Computed values

| formula | symmetry | system | method | remark | highest zone-center phonon [cm-1] |
|---|---|---|---|---|---|
| Hf2RuRh | P4/mmm | - | PBEsol | without LO-TO splitting | 188 |
| rubidium zinc hydride Rb2ZnH4 | I4/mmm, No. 139 | - | PET-MAD-S 1.6 (machine-learned potential) | without LO-TO splitting | 1117 |
| GeSbSe3 | R-3, No. 148 | +1% uniaxial strain along [1-100] | PET-OMat-S+D3(BJ) (machine-learned potential) | without LO-TO splitting | 305 |
| Ta-Ti-Ru-Rh compound TaTiRu4Rh2 | P4/mmm, No. 123 | - | PET-OMat-S (machine-learned potential) | without LO-TO splitting | 222 |
| cadmium germanium nitride | R-3m, No. 166 | - | PET-OMAD-S (machine-learned potential) | without LO-TO splitting | 912 |
| FeAs2 | Pnnm | at 4 GPa | r2SCAN | without LO-TO splitting | 354 |
| Ca2In2S5 | P-3m1 | +0.8% biaxial strain in the (0001) plane | PET-MAD-S 1.6+D3(BJ) (machine-learned potential) | without LO-TO splitting | 402 |
| cesium lead iodide | Cmcm, No. 63 | - | PBEsol | without LO-TO splitting | 107 |
| CaMg2Sb2O8 | P-3, No. 147 | - | HSE06 | without LO-TO splitting | 947 |
| ordered YSBr0.5I0.5 | Pmm2, No. 25 | - | HSE06+D3(BJ) | without LO-TO splitting | 323 |
| Mn-Au-Ga compound MnAu2Ga | Fm-3m, No. 225 | +2.4% uniaxial strain along [110], other dimensions held | PBEsol | without LO-TO splitting | 168 |
| scandium indium nitride Sc2InN | R-3m, No. 166 | - | HSE06 | without LO-TO splitting | 460 |
| gold difluoride | Cmce, No. 64 | - | r2SCAN+D3(BJ) | without LO-TO splitting | 493 |
| In5NP2As2 | R3m, No. 160 | at 4 GPa | GAM | without LO-TO splitting | 488 |
| GaAl3BP5 | R3m | -2% biaxial strain in the (0001) plane | PBEsol | without LO-TO splitting | 718 |
| Ni-Sn compound NiSn | P6_3/mmc, No. 194 | +1.5% uniaxial strain along [0001] | PET-MAD-S 1.6 (machine-learned potential) | without LO-TO splitting | 246 |